{"compound": "Fe–Pt pair (neutral atoms, isolated)", "system": "unrestricted formalism, lowest electronic state obtained", "method": "scalar-relativistic r²SCAN", "2M_S at R = 0.3 Å": 0.00, "2M_S at R = 0.35 Å": 0.00, "2M_S at R = 0.4 Å": 0.00, "2M_S at R = 0.45 Å": 0.00, "2M_S at R = 0.5 Å": 2, "2M_S at R = 0.7 Å": 2}
{"compound": "an isolated pair of neutral Cl and Se atoms", "system": "lowest electronic state found, spin-unrestricted", "method": "scalar-relativistic CCSD(T)", "remark": "unlike r2SCAN's", "2M_S at R = 0.8 Å": 1}
{"compound": "Fe–Se pair (neutral atoms, isolated)", "system": "unrestricted formalism, lowest electronic state obtained", "method": "scalar-relativistic r²SCAN", "2M_S at R = 0.6 Å": 2, "2M_S at R = 0.7 Å": 2, "2M_S at R = 0.8 Å": 0.00, "2M_S at R = 0.9 Å": 2, "2M_S at R = 1 Å": 2, "2M_S at R = 1.1 Å": 2}
{"compound": "Ne–Sc pair (neutral atoms, isolated)", "system": "unrestricted formalism, lowest electronic state obtained", "method": "scalar-relativistic r²SCAN", "remark": "spin-contaminated, so the true ground state's may differ", "2M_S at R = 0.45 Å": 1, "2M_S at R = 2 Å": 1, "2M_S at R = 2.2 Å": 1, "2M_S at R = 2.4 Å": 1, "2M_S at R = 2.6 Å": 1, "2M_S at R = 2.8 Å": 1}
{"compound": "Cr–Pb pair (neutral atoms, isolated)", "system": "unrestricted formalism, lowest electronic state obtained", "method": "scalar-relativistic r²SCAN", "remark": "spin-contaminated, so the true ground state's may differ", "2M_S at R = 0.5 Å": 0.00, "2M_S at R = 1 Å": 0.00, "2M_S at R = 1.1 Å": 0.00, "2M_S at R = 1.2 Å": 2, "2M_S at R = 1.3 Å": 4, "2M_S at R = 1.4 Å": 4}
{"compound": "an isolated pair of neutral He and Mg atoms", "system": "lowest electronic state found, spin-unrestricted", "method": "scalar-relativistic CCSD(T)", "remark": "unlike r2SCAN's", "2M_S at R = 0.1 Å": 0.00, "2M_S at R = 0.125 Å": 0.00, "2M_S at R = 0.15 Å": 0.00, "2M_S at R = 0.2 Å": 0.00, "2M_S at R = 0.4 Å": 0.00, "2M_S at R = 0.45 Å": 0.00}
{"compound": "Fe–I pair (neutral atoms, isolated)", "system": "unrestricted formalism, lowest electronic state obtained", "method": "scalar-relativistic ωB97M-V", "remark": "unlike r2SCAN's", "2M_S at R = 1.2 Å": 1}
{"compound": "Mn–Cs pair (neutral atoms, isolated)", "system": "unrestricted formalism, lowest electronic state obtained", "method": "scalar-relativistic Hartree-Fock", "remark": "unlike r2SCAN's", "2M_S at R = 1.4 Å": 4, "2M_S at R = 1.5 Å": 4, "2M_S at R = 1.6 Å": 4, "2M_S at R = 1.8 Å": 4, "2M_S at R = 2.2 Å": 8, "2M_S at R = 2.4 Å": 8}
{"compound": "an isolated pair of neutral He and Ta atoms", "system": "lowest electronic state found, spin-unrestricted", "method": "scalar-relativistic ωB97M-V", "remark": "unlike r2SCAN's", "2M_S at R = 0.4 Å": 3, "2M_S at R = 0.7 Å": 1, "2M_S at R = 0.8 Å": 1, "2M_S at R = 1.6 Å": 3, "2M_S at R = 1.8 Å": 3}
{"compound": "Mg–I pair (neutral atoms, isolated)", "system": "unrestricted formalism, lowest electronic state obtained", "method": "scalar-relativistic MP2", "remark": "unlike r2SCAN's", "2M_S at R = 0.5 Å": 1}
{"compound": "Zn–Kr pair (neutral atoms, isolated)", "system": "unrestricted formalism, lowest electronic state obtained", "method": "scalar-relativistic r²SCAN", "2M_S at R = 0.6 Å": 2, "2M_S at R = 0.7 Å": 0.00, "2M_S at R = 0.8 Å": 0.00, "2M_S at R = 0.9 Å": 0.00, "2M_S at R = 1 Å": 0.00, "2M_S at R = 1.1 Å": 0.00}
{"compound": "O–Bi pair (neutral atoms, isolated)", "system": "unrestricted formalism, lowest electronic state obtained", "method": "scalar-relativistic Hartree-Fock", "remark": "unlike r2SCAN's", "2M_S at R = 0.7 Å": 3, "2M_S at R = 1.1 Å": 3}
{"compound": "Mg–Sn pair (neutral atoms, isolated)", "system": "unrestricted formalism, lowest electronic state obtained", "method": "scalar-relativistic MP2", "remark": "unlike r2SCAN's", "2M_S at R = 0.9 Å": 0.00}
{"compound": "an isolated pair of neutral Cr and W atoms", "system": "lowest electronic state found, spin-unrestricted", "method": "scalar-relativistic r²SCAN", "remark": "spin-contaminated, so the true ground state's may differ", "2M_S at R = 0.7 Å": 0.00, "2M_S at R = 1.8 Å": 0.00, "2M_S at R = 2 Å": 0.00}
{"compound": "an isolated pair of neutral S and Rh atoms", "system": "lowest electronic state found, spin-unrestricted", "method": "scalar-relativistic r²SCAN", "2M_S at R = 0.7 Å": 1, "2M_S at R = 0.8 Å": 1, "2M_S at R = 0.9 Å": 3, "2M_S at R = 1 Å": 3, "2M_S at R = 1.1 Å": 3, "2M_S at R = 1.2 Å": 3}
{"compound": "Zn–Tl pair (neutral atoms, isolated)", "system": "unrestricted formalism, lowest electronic state obtained", "method": "scalar-relativistic LDA", "remark": "unlike r2SCAN's", "2M_S at R = 1.4 Å": 1}
{"compound": "system of two uncharged Cr atoms in free space", "system": "unrestricted formalism, lowest electronic state obtained", "method": "scalar-relativistic r²SCAN", "remark": "spin-contaminated, so the true ground state's may differ", "2M_S at R = 1.4 Å": 0.00, "2M_S at R = 1.5 Å": 0.00, "2M_S at R = 1.6 Å": 0.00, "2M_S at R = 1.8 Å": 0.00}
{"compound": "an isolated pair of neutral Cl and Ca atoms", "system": "lowest electronic state found, spin-unrestricted", "method": "scalar-relativistic PBE0", "remark": "unlike r2SCAN's", "2M_S at R = 1 Å": 1}
{"compound": "Sb–Cs pair (neutral atoms, isolated)", "system": "unrestricted formalism, lowest electronic state obtained", "method": "scalar-relativistic CCSD(T)", "remark": "unlike r2SCAN's", "2M_S at R = 0.6 Å": 2, "2M_S at R = 0.9 Å": 2, "2M_S at R = 2.6 Å": 0.00}
{"compound": "Sc–Mn pair (neutral atoms, isolated)", "system": "unrestricted formalism, lowest electronic state obtained", "method": "scalar-relativistic r²SCAN", "remark": "spin-contaminated, so the true ground state's may differ", "2M_S at R = 1.8 Å": 2, "2M_S at R = 2 Å": 2}
{"compound": "C–Mg pair (neutral atoms, isolated)", "system": "unrestricted formalism, lowest electronic state obtained", "method": "scalar-relativistic Hartree-Fock", "remark": "unlike r2SCAN's", "2M_S at R = 0.8 Å": 2, "2M_S at R = 0.9 Å": 2, "2M_S at R = 1 Å": 2}
{"compound": "Fe–Te pair (neutral atoms, isolated)", "system": "unrestricted formalism, lowest electronic state obtained", "method": "scalar-relativistic LDA", "remark": "unlike r2SCAN's", "2M_S at R = 1.4 Å": 0.00}
{"compound": "Cl–As pair (neutral atoms, isolated)", "system": "unrestricted formalism, lowest electronic state obtained", "method": "scalar-relativistic r²SCAN", "2M_S at R = 0.2 Å": 4, "2M_S at R = 0.25 Å": 2, "2M_S at R = 0.3 Å": 2, "2M_S at R = 0.35 Å": 0.00, "2M_S at R = 0.4 Å": 2, "2M_S at R = 0.45 Å": 4}
{"compound": "an isolated pair of neutral Ca and Sc atoms", "system": "lowest electronic state found, spin-unrestricted", "method": "scalar-relativistic r²SCAN", "2M_S at R = 0.2 Å": 1, "2M_S at R = 0.25 Å": 3, "2M_S at R = 0.3 Å": 3, "2M_S at R = 0.35 Å": 3, "2M_S at R = 0.4 Å": 1, "2M_S at R = 0.45 Å": 1}
{"compound": "Co–Ru pair (neutral atoms, isolated)", "system": "unrestricted formalism, lowest electronic state obtained", "method": "scalar-relativistic MP2", "remark": "less sure, as one determinant describes the pair poorly; unlike r2SCAN's", "2M_S at R = 0.9 Å": 1, "2M_S at R = 1.6 Å": 1, "2M_S at R = 1.8 Å": 1}
{"compound": "Xe–Bi pair (neutral atoms, isolated)", "system": "unrestricted formalism, lowest electronic state obtained", "method": "scalar-relativistic CCSD(T)", "remark": "unlike r2SCAN's", "2M_S at R = 0.8 Å": 5, "2M_S at R = 0.9 Å": 3}
{"compound": "He–N pair (neutral atoms, isolated)", "system": "unrestricted formalism, lowest electronic state obtained", "method": "scalar-relativistic ωB97M-V", "remark": "unlike r2SCAN's", "2M_S at R = 1.3 Å": 1}
{"compound": "an isolated pair of neutral I and Lu atoms", "system": "lowest electronic state found, spin-unrestricted", "method": "scalar-relativistic MP2", "remark": "unlike r2SCAN's", "2M_S at R = 0.4 Å": 2, "2M_S at R = 1 Å": 0.00, "2M_S at R = 1.2 Å": 2, "2M_S at R = 1.3 Å": 2, "2M_S at R = 1.6 Å": 0.00}
{"compound": "Cl–Pd pair (neutral atoms, isolated)", "system": "unrestricted formalism, lowest electronic state obtained", "method": "scalar-relativistic r²SCAN", "2M_S at R = 0.25 Å": 1, "2M_S at R = 0.3 Å": 3, "2M_S at R = 0.35 Å": 1, "2M_S at R = 0.4 Å": 1, "2M_S at R = 0.45 Å": 1, "2M_S at R = 0.5 Å": 1}
{"compound": "Li–Fe pair (neutral atoms, isolated)", "system": "unrestricted formalism, lowest electronic state obtained", "method": "scalar-relativistic r²SCAN", "2M_S at R = 0.3 Å": 1, "2M_S at R = 0.35 Å": 1, "2M_S at R = 0.4 Å": 1, "2M_S at R = 0.45 Å": 1, "2M_S at R = 0.5 Å": 1, "2M_S at R = 0.6 Å": 1}
{"compound": "an isolated pair of neutral Ar and Cu atoms", "system": "lowest electronic state found, spin-unrestricted", "method": "scalar-relativistic Hartree-Fock", "remark": "unlike r2SCAN's", "2M_S at R = 0.25 Å": 3, "2M_S at R = 0.35 Å": 3}
{"compound": "Br–La pair (neutral atoms, isolated)", "system": "unrestricted formalism, lowest electronic state obtained", "method": "scalar-relativistic ωB97M-V", "remark": "unlike r2SCAN's", "2M_S at R = 0.35 Å": 0.00, "2M_S at R = 0.45 Å": 0.00, "2M_S at R = 1.2 Å": 0.00, "2M_S at R = 1.3 Å": 2, "2M_S at R = 1.6 Å": 0.00, "2M_S at R = 1.8 Å": 0.00}